Simulation summary

We ran r2SCAN on ClN2Sr2 [No. 15] (under biaxial strain of -1% in the (001) plane) and found that its a-axis lattice constant is 14.51 Å, its lattice parameter b is 4.063 Å, its unit-cell edge length c is 6.829 Å, its D_calc is 4.034 g/cc, its average nearest-neighbour interatomic distance is 2.078 Å and its shortest center-to-vertex distance in the N coordination polyhedron is 1.313 Å.